Calculations on NaTl2LuF6 (Pmma) with HSE06 hybrid DFT yield a calculated E_g (direct) of 4.67 eV.
Calculations on HoPd2Ge2 (#139) with DFT (PBE) yield a formation enthalpy of -0.78 eV per atom.
With r2SCAN+rVV10, we obtain for TaO2Cl2 (#15) a V/N of 18.4 A^3/atom.
With DD-RSH-CAM with spin-orbit coupling, we obtain for antifluorite distrontium silicide a calculated bandgap energy of 0.83 eV.
Calculations on TlBaCuS3 (Cmcm) with r2SCAN meta-GGA yield a mass per unit volume of 5.94 g cm⁻³, a decomposition energy (negative if stable) of 84 meV atom⁻¹ and an atomization energy per atom of 3.76 eV per atom.
With r2SCAN+rVV10 with independent particles and HSE06's gap, at long wavelengths, we obtain for Zr2IBr3 (P3m1) (gap: HSE06, wavelength: 589, thickness: 500) a zero-frequency IPA refractive index n(0) of 3.11 and a Δn(ω→0) in the IPA of 0.963.
Calculations on K3Fe2Cl9 (Cm) with r2SCAN+U+rVV10 yield a formation enthalpy of -1.60 eV per atom.
Calculations on Co2VO4 (P41) with r2SCAN+U yield a formation enthalpy of -1.81 eV per atom.